First-principles data

Q: What does HSE06 on r2SCAN+rVV10 geometries give for an isolated slab with 6 metal-atom layers built from bulk P21/c Hf₀.₅Zr₀.₅O₂ in the (100) orientation (hafnium and zirconium in alternating planes, 1 × (replacement of 3 O with 2 N) on each side per 27 Å² surface cell) (remark: this method missed its lab check; the k-mesh can miss a band edge)?
A: The average bulk-referenced IP of the two surfaces is 6.54 eV.

Q: What does r2SCAN+rVV10 give for an isolated slab with 6 metal-atom layers built from bulk P21/c ZrO₂ in the (100) orientation (clean surface, 1×2 supercell) (remark: not checked against measurements; the k-mesh can miss a band edge)?
A: The ionisation potential averaged over the two faces is 7.53 eV, the mean of the top- and bottom-surface EAs is 3.59 eV and the theoretical electronic band gap (counting any surface states) is 3.93 eV.

Q: What does one-shot HSE06 on r2SCAN+rVV10 orbitals and geometries give for an antipolar o-HfO₂ (100) film (Pbca, freestanding, 6 cation layers thick) (orientation referred to a 10.0 Å × 5.2 Å × 5.0 Å cell, in-plane strain εxx = εyy = -3%, uncovered faces) (remark: not checked against measurements; it may have no barrier to the lower form; only metastable; the k-mesh can miss a band edge)?
A: The ionisation potential averaged over the two faces is 8.54 eV, the mean of the top- and bottom-surface EAs is 3.12 eV and the theoretical electronic band gap (counting any surface states) is 5.42 eV.